DFT results

Within harmonic transition-state theory on optB88-vdW//rev-vdW-DF2, the reaction SiH2Cl2* → SiH2Cl* + Cl* on Si-terminated tetragonal WSi2(112) precovered with 6.4 Br per nm² (1.24 nm² cell) (remark: the same calculation in rev-vdW-DF2 missed its lab check on clean surfaces' barriers; the surface itself rearranges; an adsorbed state may be short-lived; the layer has a lower arrangement that the search missed) is found to have a lg(k_fwd/s⁻¹) at 200 °C of -9.9, a lg(k_fwd/s⁻¹) at 300 °C of -6.2 and a lg(k_fwd/s⁻¹) at 400 °C of -3.5. An O atom (bonded to 2 In and 1 Zn; 2.13 Å from the defect) at interstitial H (charge -1; as a hydroxyl; nearest metals In at 2.7 Å, In at 2.7 Å, In at 2.9 Å, In at 3.3 Å and In at 3.3 Å) in amorphous In-Zn oxide (In:Zn = 5:1) was studied in LAK on r2SCAN geometries (remark: such values missed their lab check; a learned potential made the glass; metals trap two of the electrons, and in HSE06 such forms are almost never as stable as charge +1; includes a lasting rearrangement of the glass), where its ¹⁷O C_Q equals -3.68 MHz. Within HSE06 on r2SCAN+rVV10 geometries, wurtzite AlN with B on 12.5% of the cation sites and La on 12.5% of the cation sites (stress-free, one quasi-random Al36B6La6N48 cell) (remark: this method missed its lab check) is found to have a theoretical E_gap (counting any defect levels) of 3.50 eV. Within r2SCAN molecular dynamics, the recoil ejection of SiF from the surface of pristine Si(100) in the p(2×2) buckled-dimer reconstruction after an uptake of 1.7 HF nm⁻² (one run with SiF recoiling as a unit at an initial 8.453 eV along the outward normal, bound to the surface by 3 Si–Si bonds, its Si starting 1.50 Å below the uppermost atom, 1.18 nm² supercell at 0 K) is found to have a max atomic displacement (slab atoms, at the time of SiF escape) of 1.35 Å.